[r2SCAN+rVV10] LuGeTaO6 in P312: net magnetic moment = 0.00 μB/atom
[r²SCAN] half-Heusler TiPtGe: net magnetic moment = 0.00 μB/atom
[vdW-DF-cx] Hg3SiS2F6 in P-3m1: net magnetic moment = 0.00 μB/atom
[PBEsol] Na2CaPbO4 in P2/m: net magnetic moment = 0.00 μB/atom
[r²SCAN] LuWC2 in R-3m: net magnetic moment = 0.00 μB/atom
[r²SCAN] palmierite-type strontium orthovanadate: net magnetic moment = 0.00 μB/atom
[PBE] rhenium monocarbide in Pm-3m: net magnetic moment = 0.00 μB/atom
[r²SCAN] K3RhAs in P4/nmm: net magnetic moment = 0.00 μB/atom
[r²SCAN] rutile-type rhodium(IV) oxide (remark: the magnetic order is undecided): net magnetic moment = 0.24 μB/atom
[r²SCAN] Ca2NiH6 in Fm-3m: net magnetic moment = 0.00 μB/atom
[r²SCAN] LiNbN2 in P6_3/mmc: net magnetic moment = 0.00 μB/atom
[r2SCAN+rVV10] KNaCu5P3 in R3m: net magnetic moment = 0.00 μB/atom
[r²SCAN] KNbN2 in P4_12_12: net magnetic moment = 0.00 μB/atom
[HSE06+D3] ScAlSe3 in Ama2: net magnetic moment = 0.00 μB/atom
[r2SCAN+rVV10] Cs2HfP2 in Ibam: net magnetic moment = 0.00 μB/atom
[r2SCAN+rVV10] NH4BF4 in F-43m: net magnetic moment = 0.00 μB/atom
[r2SCAN+rVV10] SrS4O13 in C2/c: net magnetic moment = 0.00 μB/atom
[PBE] ThRuP in P6_3/mmc: net magnetic moment = 0.00 μB/atom
[r²SCAN] Ca5Pt3 in I4/mcm: net magnetic moment = 0.00 μB/atom
[r²SCAN] KLaO2 in Fd-3m: net magnetic moment = 0.00 μB/atom
[r2SCAN+rVV10] HfO(C4O4) in P4/m: net magnetic moment = 0.00 μB/atom
[PBEsol] SrPaN2 in P6_3/mmc: net magnetic moment = 0.00 μB/atom
[r²SCAN] K2AgNbO4 in Pmm2: net magnetic moment = 0.00 μB/atom
[PBEsol] LiYRh4H in F-43m: net magnetic moment = 0.00 μB/atom
[HSE06] RbNa2B3O6 in Cc: net magnetic moment = 0.00 μB/atom
[r2SCAN+rVV10] K2Sn(BO3)2 in R-3m: net magnetic moment = 0.00 μB/atom
[r²SCAN] Li2In3 in P-3m1: net magnetic moment = 0.00 μB/atom
[r2SCAN+rVV10] InGa2Se2S in P1: net magnetic moment = 0.00 μB/atom
[r2SCAN+rVV10] CsBiMgSe3 in Cmcm: net magnetic moment = 0.00 μB/atom
[r²SCAN] Lu2IrSiTe in R3m: net magnetic moment = 0.00 μB/atom
[r2SCAN+rVV10] PtNbNBr4 in P4: net magnetic moment = 0.00 μB/atom
[PBEsol] κ-aluminium oxide: net magnetic moment = 0.00 μB/atom